First-principles data

- ScAsTe [P4/nmm]: r2SCANh average volume per atom 22 A^3/atom